Simulation summary

Crystal & Space group & Case & Functional & Remark & Result \\
\hline
La$_2$GdO$_3$ & - & slab cut parallel to the (10$\bar{1}$0) plane, approximately 9 Å thick, indexed in the ordered unit cell, with Y on the outermost La sites & r2SCAN & - & work function 3.43 eV \\
tetragonal Rh$_3$W & I4/mmm & (100) slab, d$_{slab}$ = 9.5 Å & HSE06 & - & work function 4.82 eV \\
tetragonal Y$_2$Ge$_3$N$_4$O$_3$ & P$\bar{4}$2$_1$m & - & r2SCAN & - & formation enthalpy -1.56 eV per atom \\
rhombohedral LuLiS$_2$ & R$\bar{3}$m & neutral O$_{i}$, 28-atom supercell, referenced to the pure elements & PBEsol & - & defect formation energy -0.86 eV \\
cubic Sn$_2$Sc$_6$N & Fm$\bar{3}$m & neutral Sn$_{i}$, 36-site supercell & PBEsol & - & D(E) averaged from about 0.4 eV below to about 0.4 eV above E$_F$ 0.996 states/eV per atom \\
Al2Se3 & P3m1 & sheet, 1 layer & HSE06+D3(BJ) & doubtful: it includes the strain energy of another functional's geometry & formation enthalpy -0.88 eV per atom \\
orthorhombic Mo$_2$WTa$_2$ & Fmm2 & - & EAM (force field) & - & Voigt–Reuss–Hill shear modulus 102.8 GPa; modulus of elasticity (Hill average) 270.6 GPa; VRH Poisson's ratio 0.317; polycrystalline longitudinal sound velocity 5.077 km s⁻¹; transverse elastic wave velocity in the polycrystal 2.630 km s⁻¹; Debye temperature (elastic) 344.4 K \\
orthorhombic Al$_2$AuMg$_8$ & Immm & neutral v$_{Au}$, 44-site supercell & HSE06 & - & D(E) averaged from about 0.4 eV below to about 0.4 eV above E$_F$ 0.311 states/eV per atom \\
trigonal KCsSeF$_6$ & P312 & neutral Cs$_{i}$, 27-site supercell & PBEsol & - & net spin magnetization integrated over the cell 1 μB; largest single-site spin moment (m$_{max}$) 0.094 μB \\
Co2AgAl & P-6m2 & (11-20) surface, 4.0 Å film & r2SCAN & - & calculated energy band gap 0.00 eV \\
trigonal La$_3$N$_2$S & P$\bar{3}$m1 & neutral C$_{i}$, 24-site supercell & PBEsol & - & D(E) averaged from about 0.4 eV below to about 0.4 eV above E$_F$ 0.225 states/eV per atom \\
In4AsP3S8Se8 & C2 & - & PET-OMat-S+D3(BJ) (machine-learned potential) & - & transverse elastic wave velocity in the polycrystal 1.602 km s⁻¹; Debye temperature (elastic) 180.6 K \\
Th3P4-type Th$_3$As$_4$ & - & Sn$_{As}$, 1 out of 16 & r2SCAN & - & lattice parameter a 8.937 Å; average nearest-neighbor distance at the 9-coordinate dopant site 3.218 Å; relative change in volume per atom 1.078 % \\
In5Te2SeS2 & C2/m & neutral S interstitial, 30-atom cell, from the pure elements & optB88-vdW & doubtful: it includes the strain energy of another functional's geometry & defect formation energy 0.97 eV \\
Sn2SSe2Te & Imm2 & (110) surface, 5.4 Å film & N12 & - & calculated energy band gap 0.00 eV \\
tetragonal MgCaBa & I4mm & Ag$_{Mg}$, 1 out of 9 & BEEF-vdW & - & D(E) averaged from about 0.4 eV below to about 0.4 eV above E$_F$ 1.100 states/eV per atom \\
CsRbCa2H6 & Fm-3m & - & vdW-DF & - & polycrystalline longitudinal sound velocity 4.361 km s⁻¹; transverse elastic wave velocity in the polycrystal 2.751 km s⁻¹; Debye temperature (elastic) 332.4 K \\
monoclinic Al$_2$Cu$_2$S$_2$TeSe & Pm & - & HSE06 & - & formation enthalpy -0.73 eV per atom \\
hexagonal MoMgN$_2$ & P6$_3$/mmc & (11$\bar{2}$0) slab, d$_{slab}$ = 5.8 Å & r2SCAN & - & ionization potential 3.34 eV \\
tetragonal AuNaC$_2$ & P4/mmm & - & HSE06 & - & calculated energy band gap 2.02 eV \\
tetragonal BiSn$_2$Pd$_9$ & P4/mmm & Al$_{Sn}$, 1 out of 4 & HSE06 & doubtful: the average over energy may be far from the value at the Fermi level itself, and can even change the other way & D(E) averaged from about 0.4 eV below to about 0.4 eV above E$_F$ 0.167 states/eV per atom \\
alpha-WB & I41/amd & (100) surface, 4.7 Å film & PBEsol & - & work function 4.63 eV \\
monoclinic Sb$_2$AsS$_2$ & C2/m & Cr$_{Sb}$ (3-fold site), 1 out of 12 & r2SCAN+D3(BJ) & - & substitution energy E$_{sub}$ 0.23 eV \\
tetragonal Sc$_3$BC$_3$ & P4/mmm & neutral v$_{Sc}$ (6-fold site), 28-site supercell & HSE03 & - & D(E) averaged from about 0.4 eV below to about 0.4 eV above E$_F$ 0.163 states/eV per atom \\